DFT results

Formula  Space group  System  Theory  Result  expt.
alpha-cristobalite SiO₂  P4₃2₁2  neutral Hᵢ, simulation box of 24 atoms  HSE06@PBE  calculated width of the largest electronic gap close to E_F 5.265 eV; calculated HOMO-LUMO gap 5.265 eV; net spin magnetic moment per cell 1 μB; highest spin moment of any atom 0.263 μB  undoped SiO2 (amorphous): band gap 8.9 eV (approximate)
Mg  Fm-3m  (001) surface, 11.3 Å film  PBEsol  DOS near E_F (about ±0.2 eV) 0.514 states/eV per atom  -
rhombohedral Al₃B₂P₂As₃  R3m  Si_P (next to 1 B), on 1 of 6 sublattice sites  SevenNet-l3i5 (machine-learned potential)  substitution energy 1.79 eV  -
orthorhombic Al₂GaP₃  Cmc2₁  -  MACE-MPA-0 (machine-learned potential)  E_mix (ref. GaP and AlP, both P63mc) 4.127 meV per atom  -